First-principles data

stannite copper cobalt tin selenide; DFT-LDA; largest spin moment on one atom 1.451 μB
MnCa2Br6, Mn_Ca^{0} defect in a sheet, supercell size: 27 atoms; HSE06 hybrid DFT; ionization potential 7.65 eV
(110) strontium pyrotantalate surface (C2/m, monoclinic), film 5.6 angstroms in thickness; HSE06 hybrid DFT; calculated band gap 5.27 eV [experiment: bulk Sr2Ta2O7 (Cmcm): band gap 4.6 eV (powder)]
Mn2MgF6 (R-3, rhombohedral); HSE06 hybrid DFT; largest spin moment on one atom 4.408 μB
AlRh4Ca2Si3 (C222, orthorhombic), As_Si defect (4-fold site), sublattice concentration 1/9; r2SCAN meta-GGA; lattice constant a 5.831 Å; lattice constant b 5.828 Å; lattice constant c 9.955 Å; mean distance from the doped site to its 4 nearest neighbours 2.546 Å; change in volume per atom 0.558 %
ErSF (P4/nmm, tetragonal); HSE06 hybrid DFT (remark: not the ground state); magnetic moment 1.00 μB/atom
Cr (Im-3m), (311) surface, 6.4 Å film; HLE17; density of states within about 0.2 eV of the Fermi level 1.244 states/eV per atom
ordered Ge0.5Si0.5O2 (Cc, monoclinic); r2SCAN meta-GGA; formation energy -2.39 eV/atom
Ti4La3LiO12 (Cm, monoclinic), V_La^{0} defect (11-fold site), supercell size: 40 atoms; r2SCAN+rVV10; density of states within about 0.4 eV of the Fermi level 0.195 states/eV per atom
PtNi2Zr5 (P-4m2, tetragonal); vdW-DF3-opt1; density of states within about 0.4 eV of the Fermi level 0.950 states/eV per atom
VPd3 (Pm-3m), Pb substituting for V, 25% Pb; DFT (PBEsol) (remark: not the ground state); density of states within about 0.4 eV of the Fermi level 0.883 states/eV per atom; spin polarisation near the Fermi level 61.68 %; net spin moment of the cell 3.326 μB; largest spin moment on one atom 1.175 μB
Ta2NbVW2Mo2 (Cmcm); DFT (PBEsol); volume 15.9 Å³/atom
(110) Al2CuAg3 surface (P4mm, tetragonal), film 10.7 angstroms in thickness; HSE06 hybrid DFT; work function 4.42 eV
AgCa2 (I4/mmm, tetragonal); r2SCAN meta-GGA; density of states within about 0.4 eV of the Fermi level 0.796 states/eV per atom
CaTiF6, (001) film, about 8 Å thick, with H for the outermost F; HSE06 hybrid DFT; ionization potential 7.90 eV
(110) Zn5La4Ca surface (P4/mmm, tetragonal), film 10.4 angstroms in thickness; HSE06 hybrid DFT; work function 2.97 eV